Calculations on LaAgO (P4/nmm) with hybrid DFT (HSE06) yield a min. optical phonon freq. at Γ (imag. as negative) of 43.69 cm^-1.
With PET-OMat-S (machine-learned potential), we obtain for TiV4Mo3 (P4/mmm) a formation enthalpy of -0.1 eV atom⁻¹.
With DFT (r2SCAN), we obtain for Nb3Pd2 (I4/mmm) (ε_biax = +3% in the (001) plane, all other strains zero) an average distance from each atom to its closest neighbor of 2.878 angstrom, a shortest Pd–neighbor distance in the first coordination shell of 2.878 angstrom and a distance from Pd to its farthest first-shell neighbor of 2.916 angstrom.
With DFT (r2SCAN), we obtain for Ti4ZnC2S (P-6m2) (on the lattice of V4ZnC2S) an average distance from each atom to its closest neighbor of 2.177 angstrom and a ⟨d⟩ from the Ti site to its 3 NNs of 2.070 angstrom.
With r²SCAN+rVV10, we obtain for MgCdSn2Bi4 (I-4) a density of states N(E) averaged over approximately EF ± 0.2 eV of 0.030 states/eV per atom.
Calculations on NbVNi2 (Imma) with HSE03 yield a theoretical band gap Eg of 0.0 eV.
With SevenNet-l3i5 (machine-learned potential), we obtain for YCuAl2 (Cmcm) (remark: doubtful: it relaxed to a cell whose proportions differ from the given one's by over 8%) a formation enthalpy of -0.5 eV atom⁻¹.
Calculations on MgGeN2 (R3m) (+0.5% uniaxial strain along [0001]) with DFT (PBEsol) yield a min. optical phonon freq. at Γ (imag. as negative) of 150.7 cm^-1, an average κL at 300 K of 47.68 W/m·K, an in-plane (⊥ c) lattice thermal conductivity at 300 K of 54.55 W/m·K, a lattice contribution to the c-axis thermal conductivity at 300 K of 33.94 W/m·K and an orientation-averaged phonon thermal conductivity at 300 K for isotopically pure material of 53.70 W/m·K.